Li3(CN2)(OCN) (space group R3m) / hybrid DFT (HSE06) / formation energy -0.79 eV/atom
Fe2LaP2 (space group #139) / DFT (r2SCAN) / largest atomic moment 2.34 μB / magnetisation 0.00 T / size of the spin polarisation at Fermi level 0.0 % / lead of parallel spins over the best other order -107 meV per magnetic atom